Simulation summary

| compound | symmetry | system | functional | remark | result |
|---|---|---|---|---|---|
| CuS2 | R-3m | - | r2SCAN+D3(BJ) | - | average DOS within approximately ±0.4 eV of the Fermi level 0.381 states/eV per atom |
| SnZn2AuSr | I4mm, no. 107 | - | DFT-HSE06 | - | average DOS within approximately ±0.4 eV of the Fermi level 0.301 states/eV per atom |
| Al2B3As3Sb2 | C2, no. 5 | Ga dopant on an Al site (GaAl) (site 2 of 2), sublattice concentration 1/10 | DFT-r2SCAN | - | average DOS within approximately ±0.4 eV of the Fermi level 0.071 states/eV per atom |
| RhSrPF | P4/nmm, no. 129 | Ga dopant on a Rh site (GaRh), sublattice concentration 1/8 | DFT-PBEsol | - | average DOS within approximately ±0.4 eV of the Fermi level 0.361 states/eV per atom |
| Pt2Nb3Zr3 | R32, no. 155 | - | DFT (LDA) | - | average DOS within approximately ±0.4 eV of the Fermi level 0.821 states/eV per atom |
| Zr4Sc | C2/m, no. 12 | - | DFT (LDA) | - | average DOS within approximately ±0.4 eV of the Fermi level 1.489 states/eV per atom |
| RhIr | R-3m, no. 166 | Co dopant on an Ir site (CoIr), sublattice concentration 1/16 | r2SCAN+rVV10 | - | average DOS within approximately ±0.4 eV of the Fermi level 1.091 states/eV per atom; spin polarization ratio near the Fermi energy -1.93 %; largest local magnetic moment (spin contribution) 2.050 μ_B |
| SnFe3C | Pm-3m, no. 221 | Pb dopant on a Sn site (PbSn), sublattice concentration 1/8 | DFT (LDA) | - | average DOS within approximately ±0.4 eV of the Fermi level 1.225 states/eV per atom; spin polarization ratio near the Fermi energy -24.70 %; total magnetization of the cell 16.87 μ_B; largest local magnetic moment (spin contribution) 0.859 μ_B |
| CuNi3Pt12 | P4/mmm, no. 123 | Ag dopant on a Pt site (AgPt) (site 3 of 5), dopant: Ag, 8.33% | AM05 | - | average DOS within approximately ±0.4 eV of the Fermi level 1.304 states/eV per atom; spin polarization ratio near the Fermi energy -22.50 %; largest local magnetic moment (spin contribution) 0.663 μ_B |
| Pd3Co3Fe2 | P3m1, no. 156 | Li dopant on a Pd site (LiPd) (next to 6 Co and 6 Pd), dopant: Li, 16.7% | DFT-HSE06 | - | average DOS within approximately ±0.4 eV of the Fermi level 0.352 states/eV per atom; spin polarization ratio near the Fermi energy -37.07 %; total magnetization of the cell 26.34 μ_B; largest local magnetic moment (spin contribution) 3.372 μ_B |
| InAu2Ca | P63/mmc, no. 194 | Sn dopant on an In site (SnIn), sublattice concentration 1/8 | r2SCAN+SOC | - | average DOS within approximately ±0.4 eV of the Fermi level 0.363 states/eV per atom |
| ZnCoZr | P31m, no. 157 | Au dopant on a Co site (AuCo) (9-fold site), sublattice concentration 1/9 | DFT-HSE06 | - | average DOS within approximately ±0.4 eV of the Fermi level 0.472 states/eV per atom; spin polarization ratio near the Fermi energy 10.41 %; largest local magnetic moment (spin contribution) 1.896 μ_B |
| Ga4InAu3Ca2 | P-4m2, no. 115 | - | DFT-HSE06 | - | average DOS within approximately ±0.4 eV of the Fermi level 0.338 states/eV per atom |
| IrV6Ge | Pm-3, no. 200 | neutral Ir vacancy (Vac_Ir), 32-atom simulation cell | r2SCAN+SOC | - | average DOS within approximately ±0.4 eV of the Fermi level 1.040 states/eV per atom |
| FeTiAs | P-62m, no. 189 | - | mBEEF | doubtful: the cell isn't fully relaxed | average DOS within approximately ±0.4 eV of the Fermi level 0.679 states/eV per atom |
| AlCu2Ni | P4/mmm, no. 123 | Ge dopant on an Al site (GeAl), sublattice concentration 1/8 | DFT-HSE06 | - | average DOS within approximately ±0.4 eV of the Fermi level 0.333 states/eV per atom |